Within r2SCAN+D4, orthorhombic LuSCl (Pmmn) is found to have a formation energy of -2.48 eV per atom. rhombohedral CuLuS2 (R3m) was studied in r2SCAN, where its formation energy equals -1.50 eV per atom. Within PBEsol, hexagonal ordered Zn2Ga0.5Al0.5 (P6_3/mmc) is found to have a formation energy of 0.04 eV per atom. Within PBEsol, CaTc2P2 (I4/mmm) is found to have a formation energy of -0.82 eV per atom. orthorhombic Zr2Se3 (Immm) was studied in r2SCAN+D4, where its formation energy equals -1.55 eV per atom. orthorhombic WCsO3F (Cmc2_1) was studied in r2SCAN, where its formation energy equals -2.60 eV per atom. Within r2SCAN, tetragonal Mg2RaN2 (I4/mcm) is found to have a formation energy of -0.55 eV per atom. cubic Zn7Ti (Fm-3m) was studied in r2SCAN, where its formation energy equals -0.06 eV per atom. trigonal AuLaGeH (P-3m1) was studied in r2SCAN, where its formation energy equals -0.73 eV per atom. Within r2SCAN, hexagonal CuNiSr2 (P6_3/mmc) is found to have a formation energy of -0.04 eV per atom. KFe2As2 (I4/mmm) was studied in r2SCAN+rVV10, where its formation energy equals -0.35 eV per atom. Within r2SCAN+rVV10, trigonal CdBi4Te7 (P-3m1) is found to have a formation energy of -0.30 eV per atom.